DFT results

- Si(111) with a full layer of H, one on each top Si atom, etch step (*Si)SiH2F → *SiF + SiH2(g) (SiH2 leaving), A = 1.15 nm² per surface cell: r2SCAN+rVV10 (remark: this method missed its lab check on desorption; a structure isn't fully relaxed) reaction energy including product desorption 3.08 eV
- Be + Fe system (two neutral atoms in free space), lowest-energy electronic solution found: scalar-relativistic r2SCAN splitting between the two lowest-energy electron configurations found (R = 0.6 Å) 0.83 eV, splitting between the two lowest-energy electron configurations found (R = 0.7 Å) 0.21 eV, splitting between the two lowest-energy electron configurations found (R = 0.8 Å) 0.36 eV, splitting between the two lowest-energy electron configurations found (R = 1.1 Å) 0.51 eV, splitting between the two lowest-energy electron configurations found (R = 1.2 Å) 0.07 eV, splitting between the two lowest-energy electron configurations found (R = 1.3 Å) 0.36 eV
- amorphous Ga2O3, O atom (bonded to 3 Ga; 2.80 Å from the defect) at an O vacancy holding one H (charge +1; as H on metal; the missing O was bonded to 3 Ga; nearest metals Ga at 1.7 Å, Ga at 1.9 Å, Ga at 2.1 Å, Ga at 3.3 Å and Ga at 3.4 Å): r2SCAN meta-GGA (remark: such values missed their lab check; a learned potential made the glass) C_Q (e²qQ/h) of ¹⁷O 6.56 MHz, quadrupolar asymmetry parameter ηQ 0.06
- pristine TiN(100), reaction CoCp(CO)2 → Co(CO)2* + C5H5* (CoCp(CO)2 = dicarbonyl(cyclopentadienyl)cobalt), 1.16 nm² periodic slab, gas held at 10 Pa: transition-state theory on r2SCAN+rVV10 (remark: this method missed its lab check on sticking probabilities; a higher saddle may lie on the way; a lower path may exist; the saddle may be that of another motion) log10 of the rate constant of the reverse reaction in s⁻¹ at 250 °C 11.9
- anatase TiO2 (I41/amd), Ba on Ti's site: r2SCAN meta-GGA Q_Bader(Ba), q = 0 1.58 e, Q_Bader(Ba), q = -2 1.54 e
- gaseous ZrC8H24N4 in the saturated vapor over solid Zr2(NMe2)8, molecular crystal, space group C2/c, 2 formula units per primitive cell, hypothetical packing copied from the Hf analogue: r2SCAN-D4//rev-vdW-DF2 (remark: the same calculation in rev-vdW-DF2 missed its lab check on differences between like compounds; melting and decomposition are ignored; this method overstates metal-organics' vapor pressures, on average over tenfold; a very soft mode may overstate the entropy and pressure) yi at T_sat(1 Torr) 1
- gas-phase ion-pair formation e⁻ + Rh(MeCp)(CO)2 → Rh(MeCp)(CO)⁻ + CO⁺ + e⁻: r2SCAN-D4//ωB97X-D3(BJ) (remark: not checked against measurements) thermodynamic threshold (T = 0 K) 14.85 eV
- titanium monoaluminide (P4/mmm, tetragonal), 1/2[10-1](111) slip: PBEsol on r2SCAN geometries (remark: not checked against measurements) unstable stacking energy, atoms relaxed only perpendicular to the fault plane 918 mJ/m², GSFE at full slip (normal relaxation only) 706 mJ/m²
- polar orthorhombic (Pca21) Hf0.5Zr0.5O2 with Ge on 6.25% of the cation sites, (111) film, +1% biaxial strain, one Hf15Zr15Ge2O64 SQS: r2SCAN+rVV10 (remark: not checked against measurements) εr^S (static, mean) 25.3, εzz^S (static, z along the film normal) 25.4, ⟨ε∞⟩ 4.84, low-frequency dielectric constant along [100], the long axis, at constant strain 19.8, κ along b (static, fixed strain) 28.0, clamped static relative permittivity along the polar axis c 28.2
- Hdmap adsorbed on Ni/Si-terminated NiSi(010) (axes b < a < c), Hdmap: 1-dimethylamino-2-propanol: detailed balance with unit sticking on r2SCAN+rVV10//rev-vdW-DF2 (remark: the same calculation in rev-vdW-DF2 missed its lab check on binding energies) log10 of the desorption rate constant in s⁻¹ at 200 °C 1.6, log10 of the desorption rate constant in s⁻¹ at 300 °C 4.5, log10 of the desorption rate constant in s⁻¹ at 400 °C 6.6
- the gas-phase ion-pair formation e⁻ + Ir(CO)(PF3) → Ir(PF3)⁻ + CO⁺ + e⁻: PBE0-D3(BJ)//ωB97X-D3(BJ) (remark: not checked against measurements; includes a large, rough spin-orbit shift; a ground state's spin is unsure) thermodynamic threshold (T = 0 K) 15.00 eV
- Sc-doped rocksalt GaN with 12.5% of the cation sites substituted, fully relaxed, single Ga42Sc6N48 SQS: HSE06 on r2SCAN+rVV10 geometries (remark: this method missed its lab check) calculated band gap (counting any defect levels) 2.41 eV